Task: estimate the hybrid DFT (HSE06) result for SrCaGe2O6 (Pmn21).
Answer: computed smallest valence-to-conduction band separation at the same k-point 3.03 eV and computed band gap including spin-orbit coupling 3.03 eV

Task: estimate the DFT (r2SCAN) result for Al₂KO₆Sb (Cmcm).
Answer: mean atomic volume 14.3 Å^3/atom

Task: estimate the DFT (r2SCAN) result for CaTa₂O₆ (calcium tantalum oxide) (Pmc2₁).
Answer: modulus of rigidity (G) 81 GPa and Young's modulus 202 GPa

Q: What does r²SCAN+rVV10 give for Sc₃MgPtP₅ (scandium magnesium platinum phosphide) (R3m)?
A: The density ρ is 4.63 g/cm^3, the formation energy with respect to competing phases is 172 meV atom⁻¹, the cohesive energy is 5.01 eV/atom and the D(EF) is 0.23 per eV per atom.

Task: estimate the r²SCAN+U result for Gd2Ni2O5 (P21/m).
Answer: mean atomic volume 12.8 Å^3/atom

Task: estimate the DFT (r2SCAN) result for N₄SiTi₂ (Pnma).
Answer: computed smallest valence-to-conduction band separation at the same k-point 1.38 eV

Task: estimate the DFT (r2SCAN) result for PdB (palladium boride) (P6₃/mmc).
Answer: mean atomic volume 10.8 Å^3/atom

Q: What does r²SCAN+U give for Mn₂F₅ (manganese fluoride) (C2/m)?
A: The magnetization M is 0.00 Bohr magnetons per atom.

Task: estimate the DFT (r2SCAN) result for La₂NbO₅ (lanthanum niobium oxide) (Cm).
Answer: density ρ 5.91 g/cm^3, formation energy with respect to competing phases 85 meV atom⁻¹ and cohesive energy 6.95 eV/atom

Task: estimate the r²SCAN+rVV10 result for CoGaSb₂ (cobalt gallium antimonide) (P2₁/c).
Answer: computed energy gap 0.00 eV

Task: estimate the r²SCAN+rVV10 result for La₃As₄ (lanthanum arsenide) (Cm).
Answer: ΔHf -1.43 eV/atom

Task: estimate the hybrid DFT (HSE06) result for Fe₂MnNi₆O₁₆Si₃ (R3m).
Answer: ΔHf -2.02 eV/atom

Q: What does r²SCAN+rVV10 give for SbS2F6 (C2)?
A: The mean atomic volume is 15.5 Å^3/atom.

Q: What does DFT (r2SCAN) give for TcO₃ (technetium oxide) (P6/mmm)?
A: The density ρ is 4.25 g/cm^3, the formation energy with respect to competing phases is 62 meV atom⁻¹, the cohesive energy is 5.08 eV/atom and the D(EF) is 0.51 per eV per atom.

Q: What does r²SCAN+rVV10 give for Bi₄ScSi (C2/m)?
A: The mean atomic volume is 28.7 Å^3/atom.

Q: What does DFT (r2SCAN) give for ScSi2O6 (P-1)?
A: The computed energy gap is 3.20 eV.